Simulation summary

## Si(100)-(2×1), with one Cl on each dimer atom, one impact of a neutral 25 eV Cl atom, incident along the normal, on a line that passes 1.91 Å from Si 1.2 Å below the top and 0.14 Å from Si 2.5 Å below the top, slab at 0 K, depths below the host's highest atom, negative above it
r2SCAN molecular dynamics results
remark: one trajectory, not a mean
ΔE_pot at 545.4 fs: 7.39 eV

## HCl-dosed α-quartz SiO2(0001) (9.7 geminal silanols nm⁻², 2.8 HCl nm⁻²), one impact of a neutral 25 eV Ar atom, θ = 0°, aim point 0.1 Å from the topmost Si atom, impact parameters 1.83 Å to H at 1.2 Å above the top and 1.46 Å to H at 0.7 Å above the top, T = 0 K, depth positive below the host's topmost atom and negative above
r2SCAN molecular dynamics results
remark: the total energy wasn't well conserved; one trajectory, not a mean
ΔE_pot at 1.2 fs: -0.01 eV
ΔE_pot at 7.1 fs: 0.05 eV
ΔE_pot at 13 fs: 0.31 eV
ΔE_pot at 19 fs: 0.86 eV
ΔE_pot at 25 fs: 1.48 eV
ΔE_pot at 31.1 fs: 2.68 eV

## rearranged form of bare β-Si3N4(0001), one impact of a neutral 5 eV O atom, incident along the normal, aimed at a point 0.1 Å from the highest Si atom, on a line that passes 0.10 Å from Si 0.6 Å below the top and 1.66 Å from N at the top, slab at 0 K, depths below the host's highest atom, negative above it
r2SCAN molecular dynamics results
remark: the total energy wasn't well conserved; one trajectory, not a mean
ΔE_pot at 1.1 fs: -0.11 eV
ΔE_pot at 9.1 fs: -0.28 eV
ΔE_pot at 16.9 fs: -0.79 eV
ΔE_pot at 24.5 fs: 0.00 eV
ΔE_pot at 28.3 fs: 3.40 eV
ΔE_pot at 40.3 fs: 1.38 eV

## initially bare W(110), then modified (added F: 4.7 per nm²), recoil ejection of WF from the surface, kick along the outward normal to the group WF as a whole with ligands that it shared with its neighbours, which has 10 W-W, 1 W-F and 1 F-W bonds to the surface and whose W lies 1.52 Å below the highest atom, 0.85 nm² cell at 0 K, one trajectory after a recoil of 11.75 eV
r2SCAN molecular dynamics results
ΔE_pot at 175.04 fs: 9.61 eV
ΔE_pot at 233.88 fs: 9.83 eV

## Si0.5Ge0.5(100) with OH on each dimer's Si and H on its Ge, alternating sides along the row, recoil ejection of GeH from the surface, GeH launched as a whole with 8.597 eV along the outward normal, its Ge having 3 bonds to surface Si and lying 2.14 Å below the outermost atom, 1.22 nm² surface cell, T = 0 K, single trajectory
r2SCAN molecular dynamics results
ΔE_pot at 11.8 fs: 0.98 eV
ΔE_pot at 23.8 fs: 2.74 eV
ΔE_pot at 37.3 fs: 4.36 eV
ΔE_pot at 56.15 fs: 5.29 eV
ΔE_pot at 81.43 fs: 6.03 eV
ΔE_pot at 112.32 fs: 6.31 eV

## initially bare amorphous HfO2, then modified (O replaced by 2 Br: 0.8 per nm²), recoil ejection of Hf from the surface, kick along the outward normal to the Hf atom, which has 5 Hf-O and 1 Hf-Br bonds to the surface and lies 1.65 Å below the highest atom, 1.19 nm² cell at 0 K, one trajectory after a recoil of 19.2 eV
r2SCAN molecular dynamics results
remark: a learned potential made the glass
ΔE_pot at 13.1 fs: 1.94 eV
ΔE_pot at 23.93 fs: 3.85 eV
ΔE_pot at 38.11 fs: 6.01 eV
ΔE_pot at 50.96 fs: 6.51 eV
ΔE_pot at 67.31 fs: 8.36 eV
ΔE_pot at 85.09 fs: 11.32 eV

## clean Al(100) + 6.3 Cl/nm², recoil ejection of AlCl from the surface, kick along the outward normal to the group fragment of 1 Al and 1 Cl as a whole with ligands that it shared with its neighbours, which has 7 Al-Al and 1 Cl-Al bonds to the surface and whose Al lies 5.03 Å below the highest atom, 1.27 nm² cell at 0 K, one trajectory after a recoil of 4.885 eV
r2SCAN molecular dynamics results
ΔE_pot at 141.13 fs: 3.50 eV
ΔE_pot at 176.19 fs: 3.22 eV
ΔE_pot at 213.66 fs: 3.15 eV
ΔE_pot at 261.85 fs: 3.54 eV
ΔE_pot at 312.49 fs: 3.39 eV

## Mo(110), with half a layer of O in threefold hollows (2×1), one impact of a neutral 50 eV Ar atom, incident along the normal, aimed at a point 0.1 Å from the middle of the widest gap between the top atoms, on a line that passes 1.57 Å from Mo 0.1 Å below the top and 1.60 Å from Mo 0.1 Å below the top, slab at 0 K, depths below the host's highest atom, negative above it
r2SCAN molecular dynamics results
remark: one trajectory, not a mean
ΔE_pot at 132 fs: 32.75 eV
ΔE_pot at 173.6 fs: 24.75 eV
ΔE_pot at 383.6 fs: 18.34 eV

## initially bare amorphous InGaZnO4 surface modified by 3.4 added HCl per nm², recoil ejection of Cl from the surface, PKA: Cl with 1 Cl–In bond to the surface, depth from topmost atom: 0.01 Å, E_PKA = 4.921 eV, direction: outward normal, cell: 1.16 nm², temperature: 0 K, one trajectory
r2SCAN molecular dynamics results
remark: the fragment may still share charge with the slab where its flight was stopped; a learned potential made the glass
ΔE_pot at 10.3 fs: 0.57 eV
ΔE_pot at 20.8 fs: 1.37 eV
ΔE_pot at 34.3 fs: 2.13 eV
ΔE_pot at 47.8 fs: 2.64 eV
ΔE_pot at 64.3 fs: 3.01 eV
ΔE_pot at 82.3 fs: 3.26 eV